Computed values

Crystal, Symmetry, System, Functional, Remark, Result, expt.
Ge₂S₃Sn, "Pmmn, orthorhombic", -, TASK, -, theoretical E_gap 1.49 eV, -
AuC₂GeMo₄, "P6̄m2, hexagonal", "uniaxial [112̄0] strain of -2.4%, laterally clamped", PET-OMAD-S (machine-learned potential), -, E_strained − E_unstrained 7.937 meV atom⁻¹; uniaxial normal stress (compression negative) -7.980 GPa, -
AgGeRh₂, "Pm3̄m, cubic", -, SCAN, doubtful: it includes the strain energy of another functional's geometry, E_f -0.21 eV atom⁻¹, -
N₃NbTiV, "P3m1, trigonal", -, DFT-LDA, -, density of electronic states g(E) within roughly 0.2 eV on either side of the Fermi level 0.539 states/eV per atom, -
BaO₆Pb₄Sr, "Amm2, orthorhombic", -, optB88-vdW, -, hole effective mass mh* harmonically averaged over directions 0.510 m₀, -
MoB, I41/amd, -3% uniaxial strain along [001], optB88-vdW, -, theoretical E_gap 0.00 eV, "unstrained MoB (α, I41/amd): band gap = 0 eV (metallic, no gap)"
Al₂Ga₆P₅Sb₃, "R3m, rhombohedral", -0.8% biaxial strain parallel to (112̄0), PET-OMAD-S (machine-learned potential), -, E_strained − E_unstrained 1.217 meV atom⁻¹; mean biaxial stress (tension positive) -1.052 GPa, -
LiLa2O3H, Immm, -, HSE, doubtful: it includes the strain energy of another functional's geometry, E_f -2.70 eV atom⁻¹, -
Ba2LaAcO4Cl2, Amm2, -, GGA-PBEsol, -, energy at which optical absorption first reaches 10 per micrometre 4.614 eV; reflectance at 589 nm 12.80 %; 589 nm refractive index 2.114; extinction coefficient at 589 nm 0.000; 193 nm refractive index 2.557; extinction coefficient at 193 nm 0.938, -
AlAsIn₂Sb₂, "F222, orthorhombic", +3% [001] uniaxial strain, BEEF-vdW, -, density of electronic states g(E) within roughly 0.2 eV on either side of the Fermi level 0.417 states/eV per atom, -
C₁₂H₈N₂O₄, "P1̄, triclinic", -, HSE06+D3, -, me* 0.95 m₀, -
Ba2IrAuIn4, Amm2, -, GGA-PBEsol, -, V/N 26.4 Å3/atom, -